{"compound": "AuCu5Sn6", "space_group": "R-3", "system": "(11-20) surface, 3.6 Å film", "method": "MACE-MPA-0 (machine-learned potential)", "surface energy [J/m²]": 0.51}
{"compound": "Ni-Cu-Al compound NiCuAl₂", "space_group": "Fm3̄m, No. 225", "system": "(110) slab, film thickness 4.1 Å", "method": "PET-OMat-S (machine-learned potential)", "surface energy [J/m²]": 1.27}
{"compound": "zirconium titanium oxide Zr₆Ti₁₂O", "space_group": "R3̄m, No. 166", "system": "(0001) slab, film thickness 9.6 Å", "method": "HSE", "remark": "doubtful: it includes the strain energy of another functional's geometry", "surface energy [J/m²]": 2.20}
{"compound": "RuAsSe", "space_group": "P21/c", "system": "(001) surface, 8.5 Å film", "method": "r²SCAN", "surface energy [J/m²]": 0.93}